ordered Ga0.5Al0.5As0.5Sb0.5(010) surface (Pmm2, #25), 10.5 Å slab
functional: r²SCAN+D3(BJ)-ATM
E_vac − E_CBM: 4.20 eV

foordite (tin niobate), (001) face, 8.3 Å slab
functional: DFT-r2SCAN
E_vac − E_CBM: 4.38 eV

SnSi2Ge3(110) surface (Cmc21, #36), 7.9 Å thick hydrogen-passivated film
functional: WC
E_vac − E_CBM: 3.30 eV

MnSbS2Cl(010) surface (Pnma, #62), 7.5 Å slab
functional: DFT-HSE06
remark: not the ground state
E_vac − E_CBM: 3.64 eV